## HfNiPt6 (P4/mmm)
DFT (r2SCAN) results
distance between nearest platinum atoms: 2.75 Å
Ni–Pt nearest-neighbor distance: 2.76 Å
Hf–Pt nearest-neighbor distance: 2.79 Å

## UBr2F (R3m)
r2SCAN+rVV10 shifted to the HSE06 gap results
ordinary index no at 589 nm (E ⊥ c): 2.08
refractive index for 589 nm light polarised parallel to the c-axis: 1.96

## Sc₂CoCu (Fm3̄m, cubic)
DFT (r2SCAN) results
L* value: 78
a*: -4
b* value: 12
C* value in CIELAB color space: 12

## CrNiSb2 (P-3m1)
DFT (r2SCAN) results
Sb 5p electron count per atom (filled states): 3.5
antimony 5p band centre (filled states only, Fermi level at zero): -3.69 eV

## Ti2Ir3Zn2 (C2/m)
DFT (r2SCAN) results
Ti 3d electron count per atom (filled states): 2.9
titanium 3d band centre (filled states only, Fermi level at zero): -2.80 eV
Ir 5d electron count per atom (filled states): 8.1
iridium 5d band centre (filled states only, Fermi level at zero): -3.14 eV
Zn 3d electron count per atom (filled states): 10
zinc 3d band centre (filled states only, Fermi level at zero): -7.31 eV

## Y₂InSi₂ (Pbam, orthorhombic)
DFT (r2SCAN) results
wavelength at the reflectance minimum: 470 nm
reflectance at the local minimum of the reflection spectrum: 51 %

## Zr₄AuGa₃ (Pmm2, orthorhombic)
DFT (r2SCAN) results
reflectance (λ = 450 nm): 41 %
reflectance (λ = 550 nm): 42 %
reflectance (λ = 633 nm): 48 %
reflectance (λ = 650 nm): 49 %

## Ca2MgP2 (Cmc21)
DFT (r2SCAN) results
bulk elastic modulus: 53 GPa

## Sc₃Zr₂Fe₂ (C2/m, monoclinic)
DFT (r2SCAN) results
Vzz at the Zr nucleus: -4.07 ×10²¹ V/m²
EFG asymmetry (Zr): 0.05
Zr quadrupolar coupling magnitude: 17.3 MHz
highest-frequency Zr NQR line: 5.19 MHz
Vzz at the Fe nucleus: -2.13 ×10²¹ V/m²
EFG asymmetry (Fe): 0.25

## RhAu₅Zn₈ (I4̄, tetragonal)
DFT (r2SCAN) results
atomic volume: 16 Å³ per atom

## LaCe₃Ti₄O₁₂ (Pm, monoclinic)
r2SCAN+U results
energy separation between the spin-up and spin-down valence band maxima: 3.37 eV
energy separation between the spin-up and spin-down conduction band minima: 0.42 eV

## NaLi3Ce2Se6 (C2/m)
r2SCAN shifted to the HSE06 gap results
calculated energy difference ΔE (absorption onset minus band gap): 0.10 eV
optical absorption edge at 10 μm⁻¹ (direct transitions only): 1.88 eV
direct absorption coefficient at 589 nm: 16 per μm
η_max of an ideal 0.5 μm thick solar cell (direct transitions only): 29.1 %